Task: estimate the rev-vdW-DF2//r²SCAN+rVV10 result for the removal of one surface atom as GeCl2(g) on Ge(111) terminated with 1 ML H (one per top Ge atom) and loaded with 4.8 HCl/nm² (simulation cell with a 1.25 nm² cross-section parallel to the surface) (remark: not checked against measurements; a rebuilt layer, which a real surface needn't reach; an upper bound).
Answer: energy required for removal at the least strongly held site found, any ligands being taken from the surface 2.06 eV

Task: estimate the r²SCAN result for vanadium (V, which isn't a vacancy) on Al's site in α-Al2O3 [R-3c] (net spin 2 μB at charge 0 and 3 μB at charge -1) (remark: such energies were too low in their lab check).
Answer: vertical optical emission energy, conduction band to defect, charge 0 before capture 1.67 eV, vertical absorption energy for exciting an electron from the defect at charge -1 to the conduction band 3.91 eV, vertical emission energy for recombination of a valence band hole with the defect in charge state -1 3.24 eV and Franck-Condon photoionization energy for hole release from charge 0 5.48 eV

Q: What does PBE0-D3(BJ)/SMD//B3LYP-D4 give for the Si–N bond-breaking reaction between HF2⁻ and a cluster mimicking silicon nitride (SiF3-NHSiH3) under aqueous conditions (extra explicit waters: 2, etchant: 1 M, mechanism: associative) (remark: this method missed its lab check)?
A: The G(product complex) − G(separated reactants) at 25 °C is -57.5 kJ/mol.

Task: estimate the rev-vdW-DF2 result for the reaction SiBr* → Br* + Si* on Si-terminated Mo5Si3(110).
Answer: Si-Br separation at the saddle point for the dissociating bond 2.64 angstrom, modulus of the imaginary harmonic frequency of the transition structure on a rigid slab 92 cm⁻¹, net QTAIM charge on the adsorbate in the transition state -0.34 e and ZPE correction to the forward barrier -0.02 eV

Task: estimate the r²SCAN+rVV10 result for the reaction N-H* + V(NMe2)4 → N-V(NMe2)3* + HNMe2 (first ligand exchange) on β-Si3N4(0001) with mixed NH2 (6.0 per nm²) and NH (6.0 per nm²) termination (cell cross-section 1.50 nm² parallel to the surface) (remark: this method missed its lab check on barriers; includes a rearrangement after desorption).
Answer: overall activation energy, largest rise from any state to a later one, with desorption included 1.41 eV

Q: What does G0W0@ωB97X-D3(BJ)//ωB97X-D3(BJ) give for gaseous SiFClI2 (name: chlorofluorodiiodosilane)?
A: The binding energy of occupied level 7 counted down from the HOMO, degenerate levels counted once is 13.4 eV, the binding energy of occupied level 8 counted down from the HOMO, degenerate levels counted once is 13.6 eV, the binding energy of occupied level 9 counted down from the HOMO, degenerate levels counted once is 16.0 eV, the binding energy of occupied level 10 counted down from the HOMO, degenerate levels counted once is 16.6 eV, the binding energy of occupied level 11 counted down from the HOMO, degenerate levels counted once is 16.7 eV and the binding energy of occupied level 12 counted down from the HOMO, degenerate levels counted once is 18.9 eV.

Task: estimate the ωB97X-D3(BJ) result for the gas-phase ligand exchange Mo(CH2CHCH2)Cp(CO)2 + AlH(CH3)2 → MoHCp(CO)2 + Al(CH2CHCH2)(CH3)2.
Answer: entropy of the singlet transition state for step 2 of 2 relative to the separated reactants at 298 K and 1 bar -178.4 J/(mol K) and zero-point correction to the barrier measured from the separated reactants for step 2 of 2 on the singlet pathway 3.6 kJ/mol

Task: estimate the r²SCAN on r²SCAN+rVV10 geometries result for the reaction Si-O + NH3 → Si-NH2 + H-O of one molecule with one Si-O bond in amorphous SiO_x network with stoichiometry x = 1.5 (represented by Si44O66) (at one Si–O bond (1.64 Å) chosen for its low-lying transition state, where the attacked Si has 3 O and 1 Si neighbors and the leaving O has 2 Si neighbors and a bond angle of 141°) (remark: the same calculation in r2SCAN+rVV10 missed its lab check on reaction energies; the glass is a bond-switching model).
Answer: reaction energy ΔE referenced to the isolated molecule and the bare glass, negative if favorable 0.62 eV

Task: estimate the rev-vdW-DF2 result for an adlayer of EtCp on Al-terminated Ni2Al3(10-11) (1.93 nm² of surface per periodic cell) (remark: not checked against measurements).
Answer: average formation energy per adsorbed species at 4.1 per square nanometre, relative to CH4 and H2 in the gas phase 6.21 eV

Task: estimate the r²SCAN result for a Ga atom (bonded to 4 O; 3.95 Å from the defect) at an O vacancy (charge +2; the missing O was bonded to 1 In and 2 Ga; nearest metals Ga at 1.7 Å, Ga at 2.3 Å, In at 2.5 Å, Ga at 3.0 Å and Ga at 3.2 Å) in In-Ga-O in the amorphous phase (In:Ga at. ratio 1:5) (remark: such values missed their lab check; a learned potential made the glass).
Answer: ⁷¹Ga QCC (C_Q) 9.3 MHz and quadrupole asymmetry parameter η 0.78

Q: What does r²SCAN (VASP) give for Ti on Al's site at the intrinsic stacking fault on (111) in AlN [F-43m] (charge +1) (remark: not checked against measurements; uncertain by about 0.02 eV from the potential step across the fault)?
A: The dopant segregation energy at the site closest to the fault plane, taken from the side of the polar fault with the lower dopant energy, negative values meaning segregation is favored is 0.233 eV and the dopant segregation energy at the most favorable site near the fault, taken from the side of the polar fault with the lower dopant energy, negative values meaning segregation is favored is 0.015 eV.

Task: estimate the r²SCAN+rVV10//rev-vdW-DF2 result for HCOOH on Ru(0001) with 1.3 cod nm⁻² preadsorbed (1.59 nm² cell, cod: 1,5-cyclooctadiene) (remark: the same calculation in rev-vdW-DF2 missed its lab check on clean surfaces).
Answer: adsorption energy (negative values indicate binding) -0.89 eV

Q: What does HSE06 on r²SCAN geometries give for cubic BN (F-43m) with Be on 3.12% of the B sites (2.7×10²¹ cm⁻³) (periodic array of neutral dopants, at the undoped r2SCAN lattice, no spin-orbit coupling) (remark: not checked against measurements)?
A: The Fermi level position below the VBM in a rigid-band model of the undoped host with the same number of holes is 0.330 eV and the DOS at the Fermi level in the rigid-band approximation (undoped host, same hole density) is 1.2e+22 per eV per cm³.

Q: What does RPBE on rescaled r²SCAN geometries give for a free-standing 0.82 nm diameter [10-10] nanowire of Ta2N [P-3m1, #164] (modeled as a periodic Ta14N7 cell of 21 atoms) (remark: another spin state competes)?
A: The largest atomic moment, m_max is 0.24 Bohr magnetons, the lowest signed atom-resolved magnetic moment (positive along the largest moment) is -0.12 Bohr magnetons and the Σμ_i over all atoms in the 21-atom cell is 0.48 Bohr magnetons.

Task: estimate the r²SCAN on HSE06 geometries result for Hf on In's site next to Li on Zn's site in InGaZnO4 [P2/m] (Ga and Zn ordered in rows, charge +1, spin 1/2, on the In site with 6 O at a mean 2.19 Å, about C1 symmetry, nucleus: O with 2 Ga at 1.91 to 2.11 Å and 2 Zn at 1.98 to 2.02 Å, 2.67 Å from the atom with the most spin) (remark: in a test radical the isotropic part was over 25% off the all-electron value).
Answer: ¹⁷O isotropic hyperfine coupling constant -5.19 MHz and electron–nuclear dipolar coupling constant T for ¹⁷O (A∥ = A_iso + 2T) -8.41 MHz

Task: estimate the r²SCAN-D4/SMD//B3LYP-D4 result for the wet-chemical oxidation of the Si-C bond in a SiOCH low-k dielectric (Si(OH)F2-CH3 cluster) by aqueous H2SO5 (nonconcerted oxidation, 3 additional explicit H₂O, 1 M preformed etchant complex) (remark: this method missed its lab check; B3LYP-D4 and ωB97M-V disagree, so the saddle may be misplaced).
Answer: Gibbs free energy barrier at 25 °C (largest rise from the reactants or any preceding minimum) 80.2 kJ/mol and log10(k_Eyring/s⁻¹) per bond at 25 °C with 1 mol/L pre-associated etchant -1.3